DFT results

compound, case, functional, remark, log10 of the binding constant at 25 °C
the aqueous equilibrium [Ce(H2O)8]³⁺ + C2H6O2 ⇌ [Ce(C2H6O2)(H2O)6]³⁺ + 2 H2O, "ligand, in any protonation state: ethylene glycol", r²SCAN-D4/SMD//B3LYP-D4 with 12 explicit outer waters, "the same calculation in ωB97M-V/SMD missed its lab check; the method's mean absolute error on like measurements is 2.9 log units; Ce's f orbital was held fixed, which can move it by several kJ/mol", 2.8